Within r2SCAN+rVV10, a (1 3 1)-oriented monoclinic GaY₆Se₃S₂ surface (space group C2/m, #12) is found to have a work function Φ of 2.84 eV. a (1 2̄ 1)-oriented triclinic Pd₁₃Ge₂ surface (space group P1̄, #2) was studied in RPBE, where its work function Φ equals 4.81 eV. a (3 1 0)-oriented monoclinic NiTa₅ surface (space group C2/m, #12) (spin polarisation off) was studied in DFT-r2SCAN, where its work function Φ equals 4.65 eV. a (1 1 2)-oriented orthorhombic IrMgSi surface (space group Pnma, #62) was studied in DFT-r2SCAN, where its work function Φ equals 4.33 eV. The (100) surface of Na3SrTa4O12 (space group Amm2) was studied in DFT-r2SCAN, where its work function Φ equals 2.13 eV. a (1 3 0)-oriented orthorhombic HgHf₃N surface (space group Cmcm, #63) was studied in DFT-r2SCAN, where its work function Φ equals 3.93 eV. Within DFT-r2SCAN, a (1 1 2)-oriented tetragonal Ag₃Mg₅ surface (space group I4/mcm, #140) is found to have a work function Φ of 3.67 eV. a (123̄0)-oriented hexagonal Sn₄Ir₇B₃ surface (space group P6₃/m, #176) was studied in DFT-r2SCAN, where its work function Φ equals 4.87 eV. Within DFT-r2SCAN, a (0 0 1)-oriented tetragonal SnRhK surface (space group P4/nmm, #129) is found to have a work function Φ of 1.67 eV. a (1 0 2)-oriented monoclinic Zr₃AsTe₃ surface (space group P2₁/m, #11) was studied in DFT-PBEsol, where its work function Φ equals 4.56 eV. a (101̄2)-oriented hexagonal Au₂Nb surface (space group P6/mmm, #191) was studied in DFT-r2SCAN, where its work function Φ equals 4.58 eV. Within DFT-r2SCAN, the (010) surface of ScCuZn (space group Amm2) is found to have a work function Φ of 4.18 eV. Within DFT-r2SCAN, a (0001)-oriented rhombohedral Al₄Zr₂C₅ surface (space group R3̄m, #166) is found to have a work function Φ of 4.26 eV. Within DFT-r2SCAN, a (1 3 1)-oriented orthorhombic Rh₂NiMg₃ surface (space group Cmmm, #65) is found to have a work function Φ of 4.20 eV. a (0 0 1)-oriented C11b CuHf₂ surface was studied in DFT-r2SCAN, where its work function Φ equals 4.37 eV. In the lab, the (100) surface of Ni (Fm-3m) shows a work function of 5.22 eV (fcc, single crystal, (100) face, photoemission). Within DFT-r2SCAN, a (1 0 0)-oriented cubic nickel surface (space group Fm3̄m, #225) is found to have a work function Φ of 4.96 eV. Within r2SCAN+rVV10, the (201) surface of HfTi4N4 (space group C2/m) is found to have a work function Φ of 3.14 eV. Within r2SCAN+rVV10, the (10-12) surface of HfZr2N3 (space group P-3m1) is found to have a work function Φ of 2.23 eV. a (101̄0)-oriented hexagonal Pt₃B surface (space group P6/mmm, #191) was studied in DFT-r2SCAN, where its work function Φ equals 4.95 eV. Within DFT-r2SCAN, the (10-12) surface of Lu2Ni3Si (space group P63/mmc) (no spin) is found to have a work function Φ of 2.98 eV. Within r2SCAN+rVV10, a (101̄4)-oriented rhombohedral Pd₃Se₂ surface (space group R32, #155) is found to have a work function Φ of 5.23 eV. a (101̄1)-oriented rhombohedral Pd₅CeAs surface (space group R3̄, #148) was studied in DFT-r2SCAN, where its work function Φ equals 4.12 eV. The (110) surface of MoSi2-type Ti2Pd (space group I4/mmm) was studied in DFT-r2SCAN, where its work function Φ equals 4.09 eV. Within DFT-r2SCAN, a (213̄0)-oriented hexagonal Mo₃KSe₃ surface (space group P6₃/m, #176) is found to have a work function Φ of 3.74 eV.